Si(100)-(2×1), with one Br on each dimer atom, etch step (*Si)2(*SiBr)SiBr + HBr(g) → (*Si)(*SiBr)SiBr2 + *SiH (HBr breaking the Si-Si back bond), 1.18 nm² cell
functional: RPBE//r2SCAN+rVV10
remark: not checked against measurements
adsorption energy of the unreacted molecule (negative = exothermic): 0.09 eV
minimum ΔE_rxn over the sites sampled (separated reactants → product): 1.52 eV

α-cristobalite SiO2(101) with 4.9 single silanols per nm², reaction O-SiH(NMe2)2* + NH3 → O-SiH(NH2)(NMe2)* + HNMe2 (co-reactant's ligand exchange; following O-H* + SiH(NMe2)3 → O-SiH(NMe2)2* + HNMe2; the grafted Si is bonded to one O of the surface), 1.63 nm² cell
functional: RPBE//r2SCAN+rVV10
remark: not checked against measurements
precursor-state adsorption energy before reaction (negative = bound): -0.33 eV
net reaction energy including product desorption, from separated reactants to separated products: -0.24 eV
reaction energy for the lowest-energy site found, between separated reactants and separated products: -0.23 eV
reaction energy from separated reactants to adsorbed products, before desorption: -0.38 eV
product desorption energy: 0.14 eV